Simulation summary

| compound | space group | system | theory | remark | result | observed |
|---|---|---|---|---|---|---|
| MgCrSi | C2 | - | PBEsol | - | average DOS within approximately ±0.2 eV of the Fermi level 0.661 states/eV per atom; spin polarisation of the electronic states near the Fermi level -21.78 %; maximum spin magnetic moment on a single atom 0.514 μB | - |
| La2In | P63/mmc | on the lattice of Gd2In | revPBE | - | average DOS within approximately ±0.2 eV of the Fermi level 1.266 states/eV per atom | - |
| AuCd | P63/mmc | - | PBE | - | average DOS within approximately ±0.2 eV of the Fermi level 0.262 states/eV per atom; average electron speed at the Fermi level 11.29 10⁵ m/s | - |
| LaVO3 | R-3c | - | AM05 | - | average DOS within approximately ±0.2 eV of the Fermi level 0.586 states/eV per atom; spin polarisation of the electronic states near the Fermi level 84.88 %; maximum spin magnetic moment on a single atom 1.681 μB | LaVO3 (distorted perovskite): ordered moment 1.3 μB (for V, 4.2 K, neutron diffraction) |
| WHfTe4 | - | 2D sheet | r2SCAN | - | average DOS within approximately ±0.2 eV of the Fermi level 0.586 states/eV per atom | - |
| V3Nb3Si2 | R32 | - | r2SCAN | - | average DOS within approximately ±0.2 eV of the Fermi level 1.343 states/eV per atom | - |
| HfZr2Nb2N5 | R3m | +1.6% biaxial strain in the (0001) plane, other dimensions held | revTPSS | - | average DOS within approximately ±0.2 eV of the Fermi level 0.363 states/eV per atom | - |
| hcp La | P63/mmc | +3% biaxial strain in the (0001) plane | LDA | doubtful | average DOS within approximately ±0.2 eV of the Fermi level 1.772 states/eV per atom; energy difference ΔE with respect to the unstrained lattice 6.313 meV atom⁻¹ | - |
| Cu3Al5 | Pm | -2.4% biaxial strain in the (001) plane | LDA | - | average DOS within approximately ±0.2 eV of the Fermi level 0.284 states/eV per atom | - |
| K2OsMoO6 | P4/mmm | - | PBE | - | average DOS within approximately ±0.2 eV of the Fermi level 0.292 states/eV per atom; Hill shear modulus 110.4 GPa; isotropic Young's modulus in the Voigt–Reuss–Hill (VRH) scheme 277.2 GPa; c11 371.2 GPa; c12 122.4 GPa; c13 79.27 GPa | - |
| MgW | Cmmm | -1% biaxial strain in the (010) plane | PBEsol | - | average DOS within approximately ±0.2 eV of the Fermi level 0.534 states/eV per atom; energy difference ΔE with respect to the unstrained lattice 2.911 meV atom⁻¹; mean biaxial stress (tension positive) -2.742 GPa | - |
| NiCuAl4 | Cmmm | on the lattice of PtCuAl4 | revPBE | - | average DOS within approximately ±0.2 eV of the Fermi level 0.358 states/eV per atom | - |
| HfPt | Pm-3m | on the lattice of HfRu | PW91 | - | average DOS within approximately ±0.2 eV of the Fermi level 0.779 states/eV per atom; average electron speed at the Fermi level 6.494 10⁵ m/s | - |
| CuZr | Pm-3m | +3% biaxial strain in the (111) plane | PBEsol | - | average DOS within approximately ±0.2 eV of the Fermi level 1.396 states/eV per atom; average electron speed at the Fermi level 2.951 10⁵ m/s; energy difference ΔE with respect to the unstrained lattice 17.96 meV atom⁻¹; mean biaxial stress (tension positive) 5.399 GPa | - |
| AgInB2C2 | P-3m1 | at 3 GPa | PBEsol | - | average DOS within approximately ±0.2 eV of the Fermi level 0.188 states/eV per atom | - |
| Cu | Fm-3m | - | LAK | - | average DOS within approximately ±0.2 eV of the Fermi level 0.290 states/eV per atom; average electron speed at the Fermi level 11.46 10⁵ m/s; Hill shear modulus 53.70 GPa; isotropic Young's modulus in the Voigt–Reuss–Hill (VRH) scheme 143.1 GPa; c11 171.7 GPa; c12 127.8 GPa | shear modulus 46 GPa (99.90% pure), Young's modulus 125 GPa (fcc, 298 K), C11 168.4 GPa (cubic, single crystal, 298 K), C12 121 GPa (fcc, single crystal, 298 K) |
| NbZrTi2Si4 | Pmmm | +2.4% uniaxial strain along [001] | PBE | - | average DOS within approximately ±0.2 eV of the Fermi level 0.507 states/eV per atom | - |
| L10 PtPd | P4/mmm | -1.5% biaxial strain in the (001) plane | rVV10 | - | average DOS within approximately ±0.2 eV of the Fermi level 1.987 states/eV per atom; energy difference ΔE with respect to the unstrained lattice 4.497 meV atom⁻¹; mean biaxial stress (tension positive) -2.986 GPa | - |
| NbTi | Cmmm | on the lattice of NbMn | r2SCAN | - | average DOS within approximately ±0.2 eV of the Fermi level 1.209 states/eV per atom; average electron speed at the Fermi level 4.647 10⁵ m/s | - |
| Ag2InSn | P-6m2 | - | PBE | - | average DOS within approximately ±0.2 eV of the Fermi level 0.398 states/eV per atom | - |
| orthorhombic NiGe | Pnma | +0.8% biaxial strain in the (010) plane | PBE | - | average DOS within approximately ±0.2 eV of the Fermi level 0.304 states/eV per atom; mean biaxial stress (tension positive) 1.222 GPa | - |
| CoNiCu2 | Pmm2 | -1% uniaxial strain along [100] | PBE | - | average DOS within approximately ±0.2 eV of the Fermi level 0.890 states/eV per atom; spin polarisation of the electronic states near the Fermi level -55.62 %; maximum spin magnetic moment on a single atom 1.776 μB; energy difference ΔE with respect to the unstrained lattice 0.925 meV atom⁻¹ | - |
| Hf2ZrTi2N5 | Imm2 | +2% biaxial strain in the (001) plane | PBEsol | - | average DOS within approximately ±0.2 eV of the Fermi level 0.371 states/eV per atom; energy difference ΔE with respect to the unstrained lattice 13.79 meV atom⁻¹; mean biaxial stress (tension positive) 10.07 GPa | - |
| NbMoS4 | P-6m2 | - | LDA | - | average DOS within approximately ±0.2 eV of the Fermi level 0.424 states/eV per atom | - |